First-principles data

formula  space group  system  functional  surface energy per unit area [J m-2]
ZrPdSn  Pnma  (101) surface  DFT-r2SCAN  1.47
Ga2SiSe  I-42d, tetragonal  (102) facet  r2SCAN+rVV10  0.91